r²SCAN predicts that Au substituting for Cu at the Σ5 (210)[001] symmetric tilt grain boundary in fcc Cu (one Au atom per 0.14 nm² of boundary, pulled along its normal at 0 K with the lateral lattice held, 30-site bicrystal 3.6 Å across at its narrowest with boundaries 12 Å apart, strain counted from the clean bicrystal's length) (remark: not fully relaxed) has a distance from the center of the largest void to the nearest nucleus at 27% strain of 2.6 Å and a largest shear offset between neighbouring atoms at 27% strain of 1.5 Å.